DFT results

[r2SCAN] SrMg2PtIn intermetallic [I4mm, tetragonal]: resistivity at 300 K = 15.2 μΩ cm
[PBEsol] FrCs3Br4 [Cmmm], -2.25% biaxial strain in the (010) plane: calculated band gap = 4.18 eV
[r2SCAN+D3(BJ)] Cs3PS3 [R3m]: mean electronic relative permittivity = 3.685, long-wavelength refractive index (mean over directions) = 1.920, birefringence (extraordinary less ordinary index) = -0.078
[PBEsol+SOC] barium cadmium copper oxide BaCdCu2O4 [Cmmm, orthorhombic]: calculated band gap = 0.00 eV
[PBEsol] Pb4SSe2Te [P4/mmm, tetragonal]: lowest optical phonon at the zone centre (negative if imaginary) = -47.04 cm⁻¹
[PET-OMat-S (machine-learned potential)] La2Mn2O3S2 [I4/mmm, tetragonal] (remark: not the ground state): bulk modulus = 79 GPa
[PBEsol] V4WCr intermetallic [P4/mmm, tetragonal]: volume = 13.1 Å³ per atom
[r2SCAN] NaBaAgPbSe4 [I-4]: lowest optical phonon at the zone centre (negative if imaginary) = 34.70 cm⁻¹